Computed values

Formula	Symmetry	Case	Theory	Remark	Result
3R-MoS2	-	H interstitial	HSE06 hybrid DFT	-	E(+/0) - E_VBM 0.92 eV; E_CBM - E(+/0) 0.36 eV; E(0/-) - E_VBM 1.14 eV; E_CBM - E(0/-) 0.15 eV
Cu2HgSiTeS3	Cm	N on S's site, site 2a at 0.89 0 0.73	HSE06 hybrid DFT	further charges may be stable	E(0/-) - E_VBM 0.52 eV; E_CBM - E(0/-) 0.69 eV
MoSrO4	P2_1/c	O vacancy, Wyck. 4e, frac. coords [0.12, 0.65, 0.61]	r2SCAN with HSE06 band edges	-	E(-/2-) - E_VBM 5.60 eV; E_CBM - E(-/2-) 0.14 eV
WYN3	C2/c	native W interstitial	r2SCAN with HSE06 band edges	further charges may be stable	E(6+/4+) - E_VBM 0.94 eV
ordered WSe0.5S1.5	Pm	substitutional F impurity at the Se site	HSE06 hybrid DFT	-	E(+/0) - E_VBM 0.73 eV; E_CBM - E(+/0) 0.80 eV; E(0/-) - E_VBM 1.32 eV; E_CBM - E(0/-) 0.22 eV
BiMgBaF	P4/nmm	Mg vacancy	r2SCAN+rVV10 with HSE06 band edges	further charges may be stable	E(2+/0) - E_VBM 0.10 eV; E_CBM - E(2+/0) 1.40 eV; E(0/2-) - E_VBM 0.32 eV; E_CBM - E(0/2-) 1.18 eV
MgAg2SiS4	I-4	Mg vacancy	HSE06 hybrid DFT	further charges may be stable	E(2+/0) - E_VBM 0.16 eV
HfRbF5	Cmce	substitutional Sc impurity at the Hf site	r2SCAN with HSE06 band edges	-	E(+/0) - E_VBM 0.87 eV
Ba2NH	R-3m	native Ba interstitial	r2SCAN with HSE06 band edges	-	E(2+/+) - E_VBM 1.46 eV; E_CBM - E(2+/+) 0.53 eV; E(+/0) - E_VBM 1.65 eV; E_CBM - E(+/0) 0.33 eV
Ti2Tb2O5S2	I4/mmm	substitutional Nb impurity at the Ti site	r2SCAN with HSE06 band edges	further charges may be stable; 4f levels left out	E(+/0) - E_VBM 1.89 eV; E_CBM - E(+/0) 0.01 eV
TlLuTe2	R-3m	interstitial Te	HSE06 hybrid DFT	further charges may be stable	E(0/2-) - E_VBM 0.67 eV; E_CBM - E(0/2-) 0.29 eV
ZrSrO3	Pnma	substitutional Nb impurity at the Zr site	r2SCAN with HSE06 band edges	further charges may be stable	E(+/0) - E_VBM 4.51 eV; E_CBM - E(+/0) 0.80 eV; E(0/-) - E_VBM 4.79 eV; E_CBM - E(0/-) 0.52 eV; E(-/2-) - E_VBM 5.10 eV; E_CBM - E(-/2-) 0.21 eV
VSr2N3	C2/c	vanadium vacancy	r2SCAN with HSE06 band edges	-	E(0/-) - E_VBM 1.77 eV; E_CBM - E(0/-) 0.77 eV
cubic CeO2	-	W interstitial	r2SCAN with HSE06 band edges	further charges may be stable	E(6+/4+) - E_VBM 1.63 eV; E_CBM - E(6+/4+) 1.88 eV; E(4+/3+) - E_VBM 2.01 eV; E_CBM - E(4+/3+) 1.50 eV; E(3+/2+) - E_VBM 2.03 eV; E_CBM - E(3+/2+) 1.48 eV
ordered Ba0.75Sr0.25O	Cmmm	native Ba interstitial	r2SCAN with HSE06 band edges	further charges may be stable	E(2+/+) - E_VBM 3.39 eV; E_CBM - E(2+/+) 0.01 eV
AlTaO4	I41md	W on Ta's site	HSE06 hybrid DFT	-	E(0/-) - E_VBM 3.71 eV; E_CBM - E(0/-) 0.56 eV
Si-I	-	P interstitial	HSE06 hybrid DFT	-	E(+/0) - E_VBM 0.47 eV; E_CBM - E(+/0) 0.68 eV; E(0/-) - E_VBM 0.66 eV; E_CBM - E(0/-) 0.49 eV
diamond-cubic Ge	Fd-3m	Al–Ga complex (Al_{Ge}–Ga_{Ge})	HSE06 hybrid DFT	-	E(0/-) - E_VBM 0.04 eV; E_CBM - E(0/-) 0.71 eV; E(-/2-) - E_VBM 0.24 eV; E_CBM - E(-/2-) 0.51 eV
AlIn2As3	I-4m2	As antisite on the Al site	HSE06 hybrid DFT	-	E(2+/+) - E_VBM 0.22 eV; E_CBM - E(2+/+) 0.91 eV; E(+/0) - E_VBM 0.60 eV; E_CBM - E(+/0) 0.52 eV
BiSiSe3	R-3	Cl on Se's site	DD-RSH-CAM	-	E(+/-) - E_VBM 0.84 eV; E_CBM - E(+/-) 0.56 eV
rhombohedral perovskite AlLaO3	-	Mg–H complex (Mg_{Al}–H_{i})	HSE06 hybrid DFT	a level of Mg_Al–H_i may be missing	E(2+/+) - E_VBM 0.08 eV; E_CBM - E(2+/+) 5.38 eV; E(+/0) - E_VBM 0.20 eV; E_CBM - E(+/0) 5.26 eV; E(0/2-) - E_VBM 4.45 eV; E_CBM - E(0/2-) 1.01 eV
trigonal YOF	-	native Y interstitial	r2SCAN with HSE06 band edges	-	E(2+/+) - E_VBM 4.61 eV; E_CBM - E(2+/+) 2.04 eV; E(+/0) - E_VBM 5.68 eV; E_CBM - E(+/0) 0.96 eV
BeHgTe2	I-42d	Hg vacancy	HSE06 hybrid DFT	further charges may be stable	E(2+/0) - E_VBM 0.05 eV; E_CBM - E(2+/0) 1.86 eV
Cd3Ag2P10	R3m	P vacancy, 9b site (0.18, 0.82, 0.24)	DD-RSH-CAM	-	E(+/0) - E_VBM 1.02 eV; E_CBM - E(+/0) 0.45 eV; E(0/-) - E_VBM 1.13 eV; E_CBM - E(0/-) 0.34 eV
BaSi2O5	Pnma	interstitial O	r2SCAN with HSE06 band edges	-	E(2+/+) - E_VBM 0.28 eV
MoYB4	Pbam	B vacancy, Wyckoff position 4h (0.21, 0.81, 0.5)	DD-RSH-CAM	-	E(+/0) - E_VBM 0.14 eV; E_CBM - E(+/0) 0.25 eV
Sb2SeS2	R-3m	Se vacancy	DD-RSH-CAM	further charges may be stable	E(2+/0) - E_VBM 0.71 eV; E_CBM - E(2+/0) 0.05 eV
In2CdGeAs4	I-42m	Ge vacancy	HSE06 hybrid DFT	-	E(2+/0) - E_VBM 0.24 eV; E_CBM - E(2+/0) 0.22 eV
MoTmO4F	C2/m	O antisite on the F site	r2SCAN with HSE06 band edges	4f levels left out	E(+/0) - E_VBM 2.40 eV; E_CBM - E(+/0) 2.81 eV
Ag2BeGeSe4	I-4	Ge vacancy	HSE06 hybrid DFT	-	E(2+/0) - E_VBM 0.51 eV; E_CBM - E(2+/0) 1.19 eV
BaNb2O6	Pbam	Nb vacancy	r2SCAN with HSE06 band edges	-	E(3+/2+) - E_VBM 0.70 eV; E(0/-) - E_VBM 1.86 eV; E_CBM - E(0/-) 2.22 eV; E(-/5-) - E_VBM 1.90 eV; E_CBM - E(-/5-) 2.18 eV
Bi2TeS2	R3m	S vacancy, Wyckoff position 3a (0, 0, 0.83)	HSE06 hybrid DFT	further charges may be stable	E(2+/0) - E_VBM 1.08 eV; E_CBM - E(2+/0) 0.07 eV